DFT results

[r2SCAN meta-GGA] Ti4Fe7Ge6 [Im-3m]: modulus of elasticity in shear = 60.6 GPa, modulus of elasticity in tension = 157 GPa, Poisson ratio (ν) = 0.29, mass per unit volume = 7.25 g/cm^3, B = 126 GPa, universal anisotropy factor AU = 0.11
[r2SCAN meta-GGA] Pt2NiAl [P4/mmm]: modulus of elasticity in shear = 107 GPa, modulus of elasticity in tension = 279 GPa, Poisson ratio (ν) = 0.30, mass per unit volume = 14.6 g/cm^3, B = 228 GPa, universal anisotropy factor AU = 0.45